crystal  symmetry  functional  result
S2 Se4 Ta2 Ti1  P3m1  r²SCAN+rVV10  calculated band gap 0.00 eV
B12 Ca1 H12  C2/c  r²SCAN shifted to the HSE06 gap  direct optical absorption onset E_onset at 1 μm⁻¹ 6.63 eV; calculated optical absorption onset relative to Eg 0.25 eV; direct optical absorption onset E_onset at 10 μm⁻¹ 6.93 eV; direct absorption coefficient at 589 nm 0.00 per μm; photovoltaic efficiency limit of a 0.5 μm film from direct optical transitions 0.0 %
Co1 P1 Y1  I4_1md  r2SCAN  mean Bader effective charge QB of Y 1.74 e; mean Bader effective charge QB of Co -0.47 e; mean Bader effective charge QB of P -1.27 e
Co2 Sc5 Sn1  I4/mcm  r2SCAN  distance between nearest cobalt atoms 2.21 Å; first-neighbor distance r(Sc–Co) 2.73 Å; first-neighbor distance r(Sc–Sn) 3.02 Å
Ba2 Cu2 S1 Te2  C2/m  r²SCAN+rVV10  unsigned quadrupole coupling constant (QCC) of Cu 5.73 MHz; highest pure quadrupole resonance frequency of copper 3.01 MHz; zz component of the Te electric-field-gradient tensor in its principal axis system -17.4 ×10²¹ V/m²; ηQ(Te) 0.45; zz component of the S electric-field-gradient tensor in its principal axis system 7.48 ×10²¹ V/m²; ηQ(S) 0.05
Li2Cu2PuSe4  C2/m  r2SCAN  unsigned quadrupole coupling constant (QCC) of Cu 5.95 MHz; highest pure quadrupole resonance frequency of copper 3.33 MHz
Ag1 As1 Na2 Se4  I-4  HSE06  calculated band gap 1.41 eV
La4SnPSe2  P2/m  r²SCAN+rVV10  stiffness matrix element C11 111 GPa; stiffness matrix element C12 35.2 GPa; stiffness matrix element C13 48.7 GPa; stiffness matrix element C22 114 GPa; stiffness matrix element C23 50.4 GPa; stiffness matrix element C33 99.9 GPa